Simulation summary

DFT-PBEsol run on IrB3(11-20) (space group P6_3/mmc), 7.3 Å film finished: N(E) within ~0.2 eV of EF = 0.460 states/eV per atom
hybrid DFT (HSE06) run on HfAlC2 (space group P4/mmm), neutral vacancy on the C sublattice (V_C) (next to 4 Al and 2 Hf), 32-atom cell finished: N(E) within ~0.4 eV of EF = 0.305 states/eV per atom
M08-HX run on 3R-GaSe, Ga-site Hf (Hf_Ga) (site 2 of 2), 1 in 14 finished: calculated ε(lowest unoccupied) − ε(highest occupied) = 2.724 eV, net spin magnetisation per cell = 1 Bohr magnetons, largest local spin magnetic moment μ_spin = 0.474 Bohr magnetons
DFT (r2SCAN) run on TiMnRhGe, film, in (110) orientation,, about 13 Å thick finished: total magnetic moment per atom = 0.34 μ_B/atom